monoclinic ZrO2 in P21/c, Ca on Zr's site next to interstitial H, charge 0, spin 1/2, about C1 symmetry, nucleus: Zr with 7 O at 2.07 to 2.23 Å, 3.56 Å from the atom with the most spin, mean of 2 alike by PBEsol on HSE06 geometries (remark: this charge is never the stable one) → quadrupolar coupling constant of ⁹¹Zr -21.3 MHz, Voronoi spin population of the atom -0.002 electrons
ordered Hf<sub>0.5</sub>Zr<sub>0.5</sub>O<sub>2</sub> in Pc, Hf-site Ta (TaHf), polar orthorhombic phase, Hf and Zr in alternate (001) planes, charge -2, spin 1/2, about C1 symmetry, nucleus: Zr with 7 O at 2.04 to 2.25 Å, 3.4 Å from the atom with the most spin by DFT-HSE06 (remark: not checked against measurements; this charge is never the stable one) → quadrupolar coupling constant of ⁹¹Zr 25.1 MHz, EFG asymmetry parameter η 0.86